* Ag3SBr3Cl (C2): r2SCAN+rVV10 Cl EFG V<sub>zz</sub> 33.63 10²¹ V/m², EFG asymmetry parameter η at Cl 0.14, ν<sub>NQR</sub>(³⁵Cl) 33.33 MHz, magnitude of the quadrupole coupling constant (QCC) of ³⁵Cl 66.44 MHz
* trigonal zinc phosphorus triselenide (P-31m, no. 162): DD-RSH-CAM with spin-orbit coupling calculated band gap E<sub>g</sub> 2.38 eV
* SrLa4Cd2 (I4/mmm): isotropic Eliashberg theory in PBEsol isotropic Migdal–Eliashberg critical temperature 5.6 K
* Y7Pt3 (P63mc): r²SCAN heat of formation -0.89 eV atom⁻¹
* trigonal Ga1 Hg1 In1 Se2 (P3m1, no. 156): r2SCAN+rVV10 atomic volume 28.4 Å³/atom
* rhombohedral Cs1 F6 Pb2 Rb1 (R3, no. 146): r²SCAN net magnetic moment μ 0.00 μB per atom
* orthorhombic B6 Mg2 Rh1 (Cmmm, no. 65): r²SCAN volumetric mass density 4.27 g/cm³, energy relative to the most stable decomposition products 33 meV per atom, atomisation energy per atom 5.38 eV atom⁻¹, DOS at the Fermi level 0.13 per eV per atom
* rhombohedral Cl3 Ge1 Tl1 (R3c, no. 161): r²SCAN heat of formation -1.04 eV atom⁻¹
* galenobismutite (PbBi<sub>2</sub>S<sub>4</sub>): r²SCAN (remark: without LO-TO splitting) maximum zone-center phonon frequency (no LO-TO splitting) 296 cm⁻¹
* orthorhombic Li6 O9 Si2 Ti1 (Cmc2<sub>1</sub>, no. 36): r²SCAN atomic volume 10.2 Å³/atom
* α-TiPd: r²SCAN volumetric mass density 8.25 g/cm³, energy relative to the most stable decomposition products 6 meV per atom, atomisation energy per atom 4.94 eV atom⁻¹, DOS at the Fermi level 0.92 per eV per atom
* orthorhombic Na2 O4 Pd3 (Immm, no. 71): r2SCAN, averaged at 300 K avg. m<sub>h</sub>* 0.84 m0
* tetragonal Ca1 Ga1 H1 Si1 (P4/nmm, no. 129): r²SCAN net magnetic moment μ 0.00 μB per atom
* RaAgO2 (P4/mmm): isotropic Eliashberg theory in r2SCAN r2SCAN superconducting transition temperature from isotropic Eliashberg theory 0.3 K
* ScRhO3 (R3c): r2SCAN+rVV10 calculated minimum direct energy gap 1.66 eV
* half-Heusler LiMgBi: r²SCAN heat of formation -0.54 eV atom⁻¹
* monoclinic Bi1 Cd1 Cl1 Se2 (C2/m, no. 12): r2SCAN+rVV10 volumetric mass density 6.51 g/cm³, energy relative to the most stable decomposition products 15 meV per atom, atomisation energy per atom 2.90 eV atom⁻¹
* rhombohedral As2 Ge1 K2 O6 (R-3m, no. 166): HSE06 atomic volume 14.2 Å³/atom
* tetragonal scandium thiophosphate (P4/nbm, no. 125): r2SCAN, of the electrons alone, at long wavelengths birefringence Δn 0.563, real part of the refractive index 2.514
* orthorhombic Pd1 Rb2 Se2 (Immm, no. 71): r2SCAN+rVV10 volumetric mass density 5.02 g/cm³, energy relative to the most stable decomposition products -53 meV per atom, atomisation energy per atom 3.35 eV atom⁻¹
* orthorhombic F2 O5 Sc2 U1 (Cmmm, no. 65): r2SCAN, of the electrons alone, at long wavelengths real part of the refractive index 1.999, birefringence Δn 0.145
* tetragonal Ir1 Lu2 Pd1 (I4/mmm, no. 139): r²SCAN r2SCAN resistivity of a square wire of width 8 nm at 300 K 15.7 μΩ cm
* B19 MoPt: r²SCAN atomic volume 15.1 Å³/atom
* tetragonal Cu1 Se2 Tl1 (P-4m2, no. 115): r2SCAN+rVV10 calculated band gap E<sub>g</sub> 0.00 eV
* PTeBr9 (Ima2): r2SCAN+D4 net magnetic moment μ 0.00 μB per atom
* ReCoC (P63mc): r²SCAN heat of formation 0.27 eV atom⁻¹
* orthorhombic Ag1 Cu1 Na4 Sb2 (Amm2, no. 38): r2SCAN+rVV10 volumetric mass density 4.25 g/cm³, energy relative to the most stable decomposition products 18 meV per atom, atomisation energy per atom 2.56 eV atom⁻¹
* monoclinic Al1 Ba2 Si3 (Cm, no. 8): optB86b-vdW volumetric mass density 4.12 g/cm³, DOS at the Fermi level 0.48 per eV per atom
* KSr2TaO5 (Immm): r2SCAN+rVV10 calculated band gap E<sub>g</sub> 3.90 eV
* monoclinic B2 S4 Sr1 (Cc, no. 9): r²SCAN heat of formation -1.09 eV atom⁻¹
* monoclinic I1 Ir1 Te1 (C2/m, no. 12): r2SCAN+rVV10 area-normalized exfoliation energy 17.8 meV Å⁻²
* orthorhombic O4 Se1 Te1 (Ima2, no. 46): r2SCAN with independent particles and HSE06's gap, at long wavelengths long-wavelength birefringence in the independent-particle approximation 0.274, static refractive index in the independent-particle approximation 2.06